Simulation summary

formula & system & method & remark & E$_{segr}$ vs the solute in its ground-state site in bulk Ru (<0 = bound) [eV] \\
\hline
H diffusion along the symmetric tilt grain boundary of hcp Ru with boundary plane (10$\bar{1}$2) and tilt axis [1$\bar{2}$10] & - & RPBE & the same calculation in r2SCAN missed its lab check & -0.08 \\
Cu diffusion along the coincidence interface of Ru(0001) with Ta-terminated WC-type TaN(0001) & commensurate 16:13 interface supercell, rotated 13.9°, TaN strained 2.2%/2.2% & r2SCAN & this method missed its lab check; an idealized interface; metastable, as the host can rebuild around the defect & -0.74 \\
Cu diffusion along the coincidence interface of Ru(0001) with two sheets of graphene & matched at 13:16 surface cells, rotated by 13.9°, graphene strained by -1% and -1% & r²SCAN+rVV10 & the same calculation in r2SCAN missed its lab check; an idealized interface & -1.00 \\